First-principles data

Task: estimate the LDA result for strontium-doped ZrO2, antipolar orthorhombic phase (Pbca), 3.12% of cation sites doped, 1.56% of oxygen sites vacant as compensation (film constrained in plane to the (111) net of the polar phase, biaxially strained by +2%, own lowest-energy orientation, alloy modeled by one Zr31SrO63 SQS) (remark: not checked against measurements).
Answer: shortest cell edge in the pseudocubic setting 5.051 Å, intermediate pseudocubic lattice parameter 5.093 Å and length of the longest pseudocubic cell edge 5.265 Å

Task: estimate the PBEsol result for hafnium at a substitutional site in iridium (remark: this method missed its lab check).
Answer: diagonal component of the isotropic elastic dipole tensor, P11 = P22 = P33 (positive for lattice expansion) 10.7 eV

Task: estimate the transition-state theory on rev-vdW-DF2//r²SCAN+rVV10 result for bis(ethylcyclopentadienyl)ruthenium adsorbed on a full inhibitor layer of butyltrihydroxysilane (bound by Si(nBu)(OH)3 → SiC4H11O3* + H*; 2.8 per nm²), less one molecule per cell, on methyl-terminated amorphous SiO2 with residual OH (2.8 Si-CH3 and 1.4 OH per nm²), a model of SiOCH (1.45 nm² supercell) (remark: not checked against measurements; one patch of a glass that a learned potential made; the slab may have a lower form; with estimated vibrations).
Answer: activation energy of non-dissociative desorption at 250 °C (Arrhenius) 0.70 eV, log10 of the rate constant for non-dissociative desorption in s⁻¹ at 150 °C 9.9, log10 of the rate constant for non-dissociative desorption in s⁻¹ at 250 °C 11.5 and log10 of the rate constant for non-dissociative desorption in s⁻¹ at 350 °C 12.6

Task: estimate the HSE06-D3//r²SCAN+rVV10 result for Hf(MeCp)2Me(OMe) adsorbed on bare Cu2O(111) (coverage 0.81 per nm², intact) (remark: not checked against measurements; at best metastable, as a reacted form is lower in r2SCAN+rVV10).
Answer: ΔE_ads (negative means binding) -2.52 eV

Q: What does scalar-relativistic MP2 give for an isolated pair of neutral Rh and Bi atoms (lowest electronic state found, relative to the separate atoms) (remark: not checked against measurements; lacks spin-orbit coupling, which matters here)?
A: The pair potential V(r) at r = 1.2 Å is 133.9 eV, the pair potential V(r) at r = 1.3 Å is 86.53 eV, the pair potential V(r) at r = 1.4 Å is 54.86 eV, the pair potential V(r) at r = 1.5 Å is 33.59 eV and the pair potential V(r) at r = 1.6 Å is 19.51 eV.

Task: estimate the scalar-relativistic CCSD(T) result for a free pair of neutral iron and tantalum atoms (lowest potential curve found, separated-atom asymptote set to zero) (remark: not checked against measurements; lacks spin-orbit coupling, which matters here).
Answer: pair potential V(r) at r = 1 Å 119.9 eV, pair potential V(r) at r = 1.1 Å 68.64 eV, pair potential V(r) at r = 1.2 Å 38.30 eV, pair potential V(r) at r = 1.3 Å 20.22 eV, pair potential V(r) at r = 1.4 Å 9.751 eV and pair potential V(r) at r = 1.5 Å 3.958 eV

Task: estimate the PBEsol + non-self-consistent spin-orbit coupling on rescaled r²SCAN geometries result for an unsupported (110) film with a thickness of 2.29 nm, made of cubic elemental rhodium [#225] ([1-10] transport, 17 ML slab, 300 K) (remark: not checked against measurements; functionals differ widely on its moments).
Answer: G_ball/W (ΔEF = -0.2 eV) 45.9 G₀/nm, G_ball/W (ΔEF = -0.1 eV) 47.6 G₀/nm, G_ball/W (ΔEF = +0.1 eV) 48.7 G₀/nm and G_ball/W (ΔEF = +0.2 eV) 49.2 G₀/nm

Q: What does HSE06 give for interstitial H near the interface of amorphous Al2O3 on β-Ga2O3(-201) (1.1 Å into the amorphous Al2O3 from interface 2, bonded to 1 O at charge +1, bonded to 1 Ga at charge -1) (remark: one site in one model; the H stays a proton, with its electrons on the stack's own atoms)?
A: The net spin polarization N↑ − N↓ in charge state 0 is 1 Bohr magnetons, the nearest-neighbor distance of the H atom, to O, charge state 0 is 1.004 Å, the IAO charge on the hydrogen atom (q = 0) is 0.31 e and the highest Hirshfeld atomic spin density, on Ga, q = 0 is 0.39 Bohr magnetons.